Calculations on an O_3≡Si• defect near the SiO2/Si(001) interface (model 2) (2.6 Å into the amorphous SiO2 from interface 1, total charge 0, reaction: Si• + H2S → Si-SH + H) with r²SCAN+rVV10 (remark: one path at one site in one model; the bonds that change differ from those named; the released atom ends up bonded, not free; not checked against measurements) yield an energy of the transition state relative to the neutral dangling bond alone and H2S in the gas of 0.58 eV and an energy of the final state relative to the neutral dangling bond alone and H2S in the gas of -0.60 eV.
Calculations on a silicon dangling bond with three oxygen back bonds near the interface between SiO2 and the polar surfaces of 4H-SiC (4.6 Å into the amorphous SiO2 from interface 1, the Si face, (0001), of 4H-SiC against SiO2, total charge 0, reaction: Si• + H2S → Si-SH + H) with RPBE (remark: one path at one site in one model; no saddle lies above both ends; not checked against measurements) yield an energy of the transition state relative to the neutral dangling bond alone and H2S in the gas of 1.19 eV.